BaMgSiSe4 (Ama2, No. 40)
functional: DFT-PBE
formation energy: -1.21 eV atom⁻¹